DFT results

When aqueous [Co(NH2OH)2(H2O)4]²⁺ (octahedral, quartet, ligand bound by 1 O on N and 1 amine N, protonated at O on N and amine N; ligand, in any protonation state: hydroxylamine) is calculated with B3LYP-D4/C-PCM with no outer waters, the highest harmonic wavenumber is 3829 cm-1.